Simulation summary

At the bond-order (force field) level, wurtzite cadmium telluride (space group No. 186) (+4.5% shear strain between [11-20] and [1-100]) shows a lowest Γ-point phonon frequency excluding acoustic modes (imaginary reported as negative) of 45.64 cm^-1.
At the SCAN level, Ta2AlLuO8 (space group No. 10) (remark: doubtful: it includes the strain energy of another functional's geometry) shows an E_f of -3.30 eV atom⁻¹.